Q: What does RPBE//rev-vdW-DF2 give for the reaction TaCp2(NH)* → TaCp2* + NH* on N-terminated ε-TaN(10-11) (remark: this method puts whole depositions too far uphill)?
A: The reaction energy with each species adsorbed separately is -0.59 eV.

Task: estimate the rev-vdW-DF2 result for the reaction SiHF2* → SiHF* + F* on Si-terminated Mo5Si3(110) (remark: not checked against measurements).
Answer: reaction energy with each species adsorbed separately 0.66 eV

Task: estimate the RPBE//rev-vdW-DF2 result for ZrBr4* + H* → ZrBr3* + HBr* on Al-terminated D0₂₃-ZrAl3(110) (remark: this method puts whole depositions too far uphill).
Answer: reaction energy with each species adsorbed separately 1.99 eV

Q: What does optB88-vdW//rev-vdW-DF2 give for O2* → 2 O* on Me-amd-precovered Rh(111) (2.5 Me-amd nm⁻²) (1.57 nm² cell, Me-amd: N,N'-dimethylacetamidinate) (remark: not checked against measurements)?
A: The reaction energy with each species adsorbed separately is -2.51 eV.

Q: What does RPBE//rev-vdW-DF2 give for the reaction Co(acac)* + H* → Co* + Hacac* on Co/Si-terminated CoSi2(110) (Hacac: acetylacetone (enol), acac: acetylacetonate) (remark: this method puts whole depositions too far uphill)?
A: The reaction energy with each species adsorbed separately is -0.23 eV.

Q: What does r2SCAN+rVV10//rev-vdW-DF2 give for the reaction AlH* → Al* + H* on Pt(111) (remark: this method puts whole depositions too far uphill)?
A: The reaction energy with each species adsorbed separately is -0.07 eV.

Task: estimate the r2SCAN+rVV10//rev-vdW-DF2 result for CH3OH(ads) → CH3(ads) + OH(ads) on mixed-terminated (Al/Ru) RuAl(110) (remark: not checked against measurements; the slab's lower magnetic state isn't used).
Answer: reaction energy with each species adsorbed separately -1.15 eV

Task: estimate the rev-vdW-DF2//r2SCAN+rVV10 result for the etch step *RuCl2 + *Cl → RuCl3(g) (the Ru is an adatom, and takes Cl from the terrace) on Ru(10-10) with 1.1×10¹⁴ Cl/cm² on its terrace (A = 0.92 nm² per surface cell) (remark: not checked against measurements; its electronic state is in doubt; r2SCAN+rVV10's magnetism here may be an artefact).
Answer: ΔE_rxn (to adsorbed products) 0.42 eV

Q: What does r2SCAN+rVV10//rev-vdW-DF2 give for the reaction Al(C2H5)2(dmap)* → Al(C2H5)(dmap)* + C2H5* on Al-terminated NiAl(100) (dmap: 1-dimethylamino-2-propoxide) (remark: this method puts whole depositions too far uphill)?
A: The reaction energy with each species adsorbed separately is -0.73 eV.

Q: What does rev-vdW-DF2//r2SCAN+rVV10 give for the etch step SF4(g) → F (on 1 Ti) + SF3 (on 1 O), with the surface's Ti-O parted (SF4 breaking its S-F bond) on bare anatase TiO2(001) (1.28 nm² cell) (remark: not checked against measurements; the surface is metastable, as it has a lower form)?
A: The reaction energy referenced to the separated reactants is -2.16 eV.

Q: What does RPBE//r2SCAN+rVV10 give for the etch step (*Ge)2(*GeF)GeF + Br(g) → (*Ge)2GeBrF + *GeF• (Br• breaking the Ge-Ge dimer bond) on Ge(100)-(2×1), with one F on each dimer atom (1.28 nm² cell) (remark: not checked against measurements; without the halogen atom's spin-orbit coupling)?
A: The reaction energy referenced to the separated reactants is -1.40 eV.

Task: estimate the RPBE//rev-vdW-DF2 result for the reaction Al(N(CH3)2)Cl* → AlCl* + N(CH3)2* on Al/Cu-terminated θ-CuAl2(101) (remark: this method puts whole depositions too far uphill).
Answer: reaction energy with each species adsorbed separately 0.10 eV